Simulation summary

## Li5Tl2 in R-3m
linear response in r²SCAN results
EPC constant λ calculated with r2SCAN: 0.59

## TlPtPd2 in I4/mmm, no. 139
linear response in r²SCAN results
EPC constant λ calculated with r2SCAN: 0.16

## Li2HgCd in Fm-3m
linear response in r²SCAN results
EPC constant λ calculated with r2SCAN: 0.59

## Pd2AgAu in I4/mmm
linear response in r²SCAN results
EPC constant λ calculated with r2SCAN: 0.14

## IrLaGe in I41md, no. 109
linear response in r²SCAN results
EPC constant λ calculated with r2SCAN: 0.37

## Na2AgSn in F-43m
linear response in r²SCAN results
EPC constant λ calculated with r2SCAN: 0.43

## Be7Os2LiSi2 in P3m1, no. 156
linear response in r²SCAN results
EPC constant λ calculated with r2SCAN: 0.56

## Zr2Cu in I4/mcm
linear response in r²SCAN results
EPC constant λ calculated with r2SCAN: 1.48